SevenNet-0 (machine-learned potential) run on Hg3Zn3SeTe5 (space group P3m1), neutral H interstitial, 36-atom cell, from the pure elements finished: energy of formation = 0.41 eV
SevenNet-0 (machine-learned potential) run on CaMg2Bi2 (space group P-3m1), neutral vacant Bi site (Va_Bi), 30 atoms per supercell, pure elements as reference finished: energy of formation = 1.98 eV
MACE-MPA-0+D3(BJ) (machine-learned potential) run on 2H-MoSe2 (space group P63/mmc), neutral vacant Se site (Va_Se), 24-atom supercell, Mo-rich conditions finished: energy of formation = 1.87 eV
MACE-MPA-0 (machine-learned potential) run on C14 Mg2Y, neutral Y-on-Mg antisite (Y_Mg) (site 1 of 2), 36-atom supercell, Y-rich conditions finished: energy of formation = 0.31 eV
r²SCAN run on HfTa2NbC4 (space group Cmmm), neutral Ta-on-Nb antisite (Ta_Nb), 32 atoms per supercell, pure elements as reference finished: energy of formation = -0.11 eV
PBE+D3(BJ) run on Zn5SSe3Te (space group Imm2), neutral vacant Zn site (Va_Zn) (site 2 of 5), 30 atoms per supercell, pure elements as reference (remark: doubtful: it includes the strain energy of another functional's geometry) finished: energy of formation = 2.23 eV
PET-OMat-S (machine-learned potential) run on InGa2Al2As5 (space group Cm), neutral vacant As site (Va_As) (next to 1 Al and 3 In), 30 atoms per supercell, pure elements as reference finished: energy of formation = 1.76 eV
GGA-PBEsol run on KPb2 (space group Fd-3m), neutral Pb interstitial (Pb_i), 24-atom supercell, K-rich conditions (remark: doubtful) finished: energy of formation = 1.86 eV
PET-OMat-S (machine-learned potential) run on NiTi2 (space group Fm-3m), neutral vacant Ni site (Va_Ni), 24-atom supercell, Ni-rich conditions finished: energy of formation = 1.96 eV
PET-OMAD-S (machine-learned potential) run on Ti5MoIr6 (space group Pm), neutral H in an interstitial position (H_i), 24 atoms per supercell, pure elements as reference finished: energy of formation = -0.30 eV
AM05 run on Na2NBr (space group P-6m2), neutral He in an interstitial position (He_i), 32 atoms per supercell, pure elements as reference (remark: doubtful: it includes the strain energy of another functional's geometry) finished: energy of formation = 0.39 eV
GGA-PBEsol run on CoAg2Al3 (space group P3m1), neutral vacant Ag site (Va_Ag) (next to 6 Ag, 3 Al and 3 Co), 24 atoms per supercell, pure elements as reference finished: energy of formation = 0.96 eV
GGA-PBE run on MgTa2O6 (space group Pmn21), neutral vacant Mg site (Va_Mg), 36 atoms per supercell, pure elements as reference (remark: doubtful: it includes the strain energy of another functional's geometry) finished: energy of formation = 7.61 eV
r²SCAN run on YCuAs2 (space group P4/nmm), neutral Y vacancy, 32-atom cell, from the pure elements finished: energy of formation = 5.09 eV
r²SCAN run on 3R-CaSi2, neutral C in an interstitial position (C_i), Si-rich chemical potentials, 48 atoms per supercell, biaxial ε∥ = -1.2% in (0001) finished: energy of formation = 2.25 eV
r²SCAN run on Pb4SSe3 (space group Pmmm), neutral S-on-Se antisite (S_Se) (site 1 of 2), 32 atoms per supercell, pure elements as reference (remark: doubtful: it includes the strain energy of another functional's geometry) finished: energy of formation = -0.05 eV
PET-OMat-S (machine-learned potential) run on SnGe3 (space group P3m1), neutral H interstitial, 36-atom cell, Ge-rich finished: energy of formation = 0.73 eV
GGA-PBEsol run on ZrSi2 (space group Cmcm), neutral Zr vacancy, 30-atom cell, Si-rich finished: energy of formation = 1.59 eV
MACE-MPA-0 (machine-learned potential) run on Ba2NbSnO6 (space group P4/mmm), neutral vacant Ba site (Va_Ba), 30 atoms per supercell, pure elements as reference finished: energy of formation = 3.00 eV
PET-OMat-S (machine-learned potential) run on WMo3Se6Te2 (space group P3m1), neutral W-on-Se antisite (W_Se) (site 2 of 6), 36 atoms per supercell, pure elements as reference (remark: doubtful: it includes the strain energy of another functional's geometry) finished: energy of formation = 5.14 eV
PW91 run on HfTiN2 (space group Pmmn), neutral Ti vacancy, 32-atom cell, from the pure elements (remark: doubtful: it includes the strain energy of another functional's geometry) finished: energy of formation = 2.65 eV
PBE+D3(BJ) run on InGa3Te2S2 (space group P3m1), neutral Ga-on-Te antisite (Ga_Te) (site 2 of 2), 32 atoms per supercell, pure elements as reference (remark: doubtful) finished: energy of formation = 1.90 eV
AM05 run on GeSiCSn (space group P3m1), neutral vacant Sn site (Va_Sn), 36 atoms per supercell, pure elements as reference (remark: doubtful: it includes the strain energy of another functional's geometry) finished: energy of formation = 3.24 eV
GGA-PBE run on Sc2InAlO6 (space group R3), neutral vacant O site (Va_O) (site 1 of 2), 40 atoms per supercell, pure elements as reference finished: energy of formation = 4.49 eV
rVV10 run on Hf3Zr2S3Se7 (space group P3m1), neutral Se-on-S antisite (Se_S) (site 3 of 3), 45 atoms per supercell, pure elements as reference finished: energy of formation = 0.62 eV
rev-vdW-DF2 run on GaAlSb2 (space group R3m), neutral Al-on-Ga antisite (Al_Ga), 28 atoms per supercell, pure elements as reference (remark: doubtful: it includes the strain energy of another functional's geometry) finished: energy of formation = -0.18 eV
PET-MAD-S 1.6 (machine-learned potential) run on SrHfSe6, neutral Hf-on-Sr antisite (Hf_Sr) in a sheet, 32 atoms per supercell, pure elements as reference finished: energy of formation = 0.04 eV
GGA-PBE run on WSSe, neutral vacant S site (Va_S) in a sheet, 36 atoms per supercell, pure elements as reference finished: energy of formation = 3.07 eV
optB88-vdW run on SnSi2 (space group P3m1), neutral vacant Sn site (Va_Sn) (site 2 of 2), 24-atom supercell, Si-rich conditions (remark: doubtful: it includes the strain energy of another functional's geometry) finished: energy of formation = 2.79 eV
MACE-MPA-0 (machine-learned potential) run on Si3GeO8 (space group P1), neutral vacant O site (Va_O) (site 2 of 8), 24 atoms per supercell, pure elements as reference finished: energy of formation = 4.79 eV
PET-OMAD-S (machine-learned potential) run on TaRu3 (space group Pm-3m), neutral Ta-on-Ru antisite (Ta_Ru), 32-atom supercell, Ru-rich conditions finished: energy of formation = 0.96 eV
r²SCAN run on GeSi6 (space group Cm), neutral Ge vacancy (site 1 of 2), 42-atom cell, Si-rich finished: energy of formation = 3.77 eV